Computed values

When W incorporated on the Nb sublattice in rhombohedral ordered LiTa0.5Nb0.5O3 (space group R3, No. 146) (site fraction 1/4) is calculated with HSE06 (remark: doubtful), the net spin magnetic moment per cell is 0.500 Bohr magnetons and the largest on-site spin moment is 0.141 Bohr magnetons. We ran PBE on a neutral Ti vacancy in a sheet of HfTiS4 (36-atom cell) and found that its net spin magnetic moment per cell is 2 Bohr magnetons and its largest on-site spin moment is 0.274 Bohr magnetons. We ran revPBE on a neutral Al-site vacancy (site 2 of 2) in trigonal GaAl2N3 (space group P3m1, No. 156) (24 atoms per supercell) (remark: doubtful: the moment doesn't fit the electron count, so bands are partly filled on this k-mesh) and found that its net spin magnetic moment per cell is 2.795 Bohr magnetons and its largest on-site spin moment is 0.651 Bohr magnetons. We ran r2SCAN on O incorporated on the N sublattice (site 3 of 8) in monoclinic ordered Ge0.5Si2.5N4 (space group Pm, No. 6) (site fraction 1/16) (remark: doubtful) and found that its net spin magnetic moment per cell is 1 Bohr magnetons. When a neutral Al antisite on the As site (site 4 of 6) in rhombohedral Al7PAs6 (space group R3m, No. 160) (56 atoms per supercell) is calculated with PBE0 (remark: doubtful), the net spin magnetic moment per cell is 2 Bohr magnetons. We ran PBEsol on a neutral Ge-site vacancy in monoclinic GeSi2N4 (space group Cc, No. 9) (28 atoms per supercell) and found that its net spin magnetic moment per cell is 4 Bohr magnetons and its largest on-site spin moment is 0.480 Bohr magnetons. We ran r2SCAN+rVV10 on a neutral Re-site vacancy in tetragonal ReNCl4 (space group I4, No. 79) (24 atoms per supercell) and found that its net spin magnetic moment per cell is 1 Bohr magnetons and its largest on-site spin moment is 0.524 Bohr magnetons. When F incorporated on the O sublattice (next to 1 Ti) in tetragonal ordered BaZr0.5Ti0.5O3 (space group P4mm, No. 99) (site fraction 1/24) is calculated with HSE03 (remark: doubtful), the net spin magnetic moment per cell is 0.250 Bohr magnetons and the largest on-site spin moment is 0.087 Bohr magnetons. We ran r2SCAN on P incorporated on the S sublattice in a sheet of InS (x_P = 25%) (remark: doubtful: the moment doesn't fit the electron count, so bands are partly filled on this k-mesh) and found that its net spin magnetic moment per cell is 0.861 Bohr magnetons and its largest on-site spin moment is 0.233 Bohr magnetons. When As incorporated on the S sublattice in trigonal BaNa2S2 (space group P-3m1, No. 164) (site fraction 1/12) is calculated with r2SCAN, the net spin magnetic moment per cell is 1 Bohr magnetons and the largest on-site spin moment is 0.337 Bohr magnetons. We ran HSE06 on neutral H at an interstitial site in monoclinic ordered Si0.5Ge0.5 (space group P2_1, No. 4) (32 atoms per supercell) (remark: doubtful) and found that its net spin magnetic moment per cell is 0.000 Bohr magnetons and its largest on-site spin moment is 0.000 Bohr magnetons. When a neutral P-site vacancy (site 2 of 6) in trigonal InAl5P6 (space group P3m1, No. 156) (48 atoms per supercell) is calculated with PBEsol (remark: doubtful: the moment doesn't fit the electron count, so bands are partly filled on this k-mesh), the net spin magnetic moment per cell is 0.559 Bohr magnetons and the largest on-site spin moment is 0.030 Bohr magnetons.